First-principles data

G₀W₀@r²SCAN + r²SCAN relaxation energies gives a Nᵢ center in O₃W (space group P2₁/c, No. 14) (remark: a lower state may be missing; the host's gap is unsure; not converged with the cell's size; not checked against measurements) a (+/0) CTL above the VBM of 2.67 eV.
TASK on r²SCAN geometries predicts that P63mc 4H-SiC with 2.78% N occupancy of the Si sublattice (1.3×10²¹ cm⁻³) (periodic array of neutral dopants, site beside 4 C (quasi-cubic), at the undoped r2SCAN lattice, site symmetry m, no spin-orbit coupling) (remark: not checked against measurements) has a computed Eg (undoped host) of 2.955 eV.
RPBE//rev-vdW-DF2 predicts that the reaction NHNH* → NHN* + H* on Mo(321) has an Ea from the adsorbed reactant of 1.16 eV and a transition-state level on the energy profile, with the gas-phase reactant as zero of -1.52 eV.
ωB97M-V//ωB97X-D3(BJ) predicts that gaseous IrOF3 (name: trifluorooxoiridium) has a ground state multiplicity M of 1.
rev-vdW-DF2 predicts that SiHF₂ on Si-terminated MnP-type RhSi(011), axes b < a < c (remark: this method missed its lab check) has an E_f [HF(g)/SiH₄(g)/H₂(g) reference] of -3.65 eV.
HSE06 on r²SCAN geometries predicts that an O atom (bonded to 3 In and 1 Zn; 3.19 Å from the defect) at an O vacancy holding one H (charge -1; as H on metal; the missing O was bonded to 3 In and 1 Zn; nearest metals In at 1.7 Å, In at 2.1 Å, In at 2.5 Å, In at 2.7 Å and Zn at 3.7 Å) in amorphous phase of In-Ga-Zn-O with 3:1:2 cation stoichiometry (remark: such values missed their lab check; a learned potential made the glass; it may ionize in a larger cell; metals trap two of the electrons, and in HSE06 such forms are almost never as stable as charge +1) has a ¹⁷O NMR quadrupolar coupling parameter C_Q of 2.44 MHz.
LAK on r²SCAN geometries predicts that an O atom (bonded to 2 Ga and 2 Zn at 1.88 to 2.23 Å) in low-density a-InGaZnO₄ (ρ = 5.53 g/cm³) (defect-free, quenched sample 2) (remark: such values missed their lab check; a learned potential made the glass) has a ¹⁷O NMR quadrupolar coupling parameter C_Q of 3.86 MHz.
HSE06-D3(BJ)//r²SCAN+rVV10 gives the reaction RuCpEt(CO)2 → Ru(C5H5)(CO)2* + Et* (RuCpEt(CO)2 = dicarbonyl(cyclopentadienyl)(ethyl)ruthenium) on a-HfO₂ (6.7 OH/nm²) (1.19 nm² cell) (remark: not checked against measurements; one patch of a glass that a learned potential made) a reaction energy to the adsorbed products, relative to the separated reactants of 0.13 eV.